{"formula": "Si(100)-(2×1) surface with every surface dimer terminated by one H per atom", "case": "etch step (*Si)2Si(OH)2 + HF(g) → (*Si)SiF(OH)2 + *SiH (HF breaking the Si-Si back bond; once the site has reacted with 1 H2O), 1.18 nm² cell", "xc": "r2SCAN+rVV10", "equilibrium length of the newly formed Si-F bond in the optimized product structure [Å]": 1.61, "equilibrium length of the newly formed Si-H bond in the optimized product structure [Å]": 1.49}